Crystal & Symmetry & Theory & Result \\
\hline
Sc3ZrIn & C2/m & r²SCAN & mean Bader charge on scandium atoms 1.02 e; mean Bader charge on zirconium atoms -1.16 e; mean Bader charge on indium atoms -1.82 e \\
TlMnPaSe₄ & P2₁/m, no. 11 & r²SCAN+rVV10 & average Bader volume of Tl 31.1 Å^3; average Bader volume of Mn 13.2 Å^3; average Bader volume of Pa 20.4 Å^3; average Bader volume of Se 31.1 Å^3 \\
K3Al4(PO4)2F9 & P21/m & r²SCAN & electron effective mass 0.54 m0 \\
Na3Ag3ZnCl8 & R-3m & r²SCAN & calculated band gap 3.3 eV \\
Ca₂Cr₂O₇ & P1̄, no. 2 & HSE & calculated min. direct gap 1.93 eV \\
LiTa₄O₈ & Cm, no. 8 & r²SCAN & density 9.18 g/cm^3 \\
Rh₂Ge & Pnma, no. 62 & r²SCAN & average Bader volume of Rh 15.0 Å^3; average Bader volume of Ge 11.7 Å^3 \\
Sc₂PdSi & P2₁/m, no. 11 & r²SCAN & elastic constant C44 69.9 GPa; elastic constant C55 40.8 GPa; elastic constant C66 78.0 GPa; elastic constant C15 13.5 GPa; elastic constant C25 1.8 GPa; elastic constant C35 -2.7 GPa \\